At the rev-vdW-DF2 level, W₂MoHfS₈ (P3m1) shows a D(E) averaged from about 0.4 eV below to about 0.4 eV above EF of 0.103 states/eV per atom.